Computed values

Compound & Symmetry & Case & Functional & Remark & Result \\
\hline
InSrClBr$_2$(010) slab & P2$_1$/m, No. 11 & t$_{film}$ = 7.1 Å & GGA-PBEsol & - & CBM depth below vacuum 2.11 eV \\
Zn$_4$BeS$_5$(100) slab & I$\bar{4}$m2, No. 119 & t$_{film}$ = 5.6 Å & GGA-PBEsol & - & mean NN distance 2.210 Å; z$_{max}$ − z$_{min}$ of the slab's atomic positions 4.026 Å; minimum distance between any two atoms 2.052 Å \\
Ta3NbMn2 & P4/mmm & (101) surface, 11.7 Å film & DFT-LDA & - & calculated band gap E$_g$ 0.00 eV \\
In$_2$LaTlCl$_6$ & R3, No. 146 & - & r²SCAN & doubtful: it relaxed to a cell whose proportions differ from the given one's by over 8% & mean atomic volume 33.6 Å³ per atom \\
SrIrIn4 & Pmma & Pb substituting for In (next to 2 Ir), 1 in 16 & HSE & - & density of electronic states g(E) within roughly 0.4 eV on either side of the Fermi level 0.184 states/eV per atom \\
CaYAuGe & F-43m & - & optB88-vdW & - & density of electronic states g(E) within roughly 0.4 eV on either side of the Fermi level 0.349 states/eV per atom \\
ordered Hf$_{0.5}$Ti$_{0.5}$Nb$_3$ & Cmmm, No. 65 & vanadium on the Nb site (next to 2 Hf, 10 Nb and 2 Ti), 1-in-24 replacement & r²SCAN & - & lattice parameter a 6.618 Å; cell parameter along the b axis 9.436 Å; cell parameter along the c axis 4.660 Å; ⟨d$_{NN}$⟩ (dopant site, 14-fold coordination) 3.039 Å; lattice volume change on a per-atom basis -0.644 % \\
TiCdNa$_2$O$_4$ & I$\bar{4}$, No. 82 & Pb on the Na site (site 2 of 2), 10% Pb-doped & r²SCAN & - & total spin moment per cell 1 μB; maximum local spin moment 0.145 μB \\
Ga$_6$P$_5$As & P31m, No. 157 & S on the P site (site 2 of 2), 1-in-15 replacement & r²SCAN+D3(BJ)-ATM & doubtful & substitution energy E$_{sub}$ 0.52 eV \\
SnIrSc(10$\bar{1}$0) slab & P$\bar{6}$2m, No. 189 & t$_{film}$ = 6.5 Å & GGA-PBEsol & - & density of electronic states g(E) within roughly 0.2 eV on either side of the Fermi level 0.729 states/eV per atom \\
Cu$_2$Ni$_5$Co$_3$ & P3m1, No. 156 & - & PBEsol+DMFT & - & long-time d-shell moment in the paramagnet (maximum over sites) 0.965 μB; maximum short-time (τ = 0) d-shell moment 1.663 μB \\
Cd$_2$ZnBe$_3$Se$_3$Te$_3$ & P31m, No. 157 & - & TASK & - & orientationally averaged effective hole mass (harmonic average) 0.400 m_e \\
PtAs & P6$_3$/mmc, No. 194 & - & PET-MAD-S 1.6 (machine-learned potential) & - & mean atomic volume 17.7 Å³ per atom \\
TeSe$_2$ & C2, No. 5 & two-dimensional (2D) nanosheet, number of layers: 2 & r²SCAN+D3(BJ) & - & CBM depth below vacuum 3.82 eV \\
In$_6$Au$_4$Ba & P$\bar{6}$m2, No. 187 & neutral Au antisite on the In site (11-fold site), pure-element reservoirs, 33-atom supercell & r²SCAN & doubtful & E$_f$ 0.13 eV \\
NiCo$_2$Ir(11$\bar{2}$0) slab & P$\bar{6}$m2, No. 187 & t$_{film}$ = 5.2 Å & DFT-LDA & - & net magnetization 1.24 μ_B/atom \\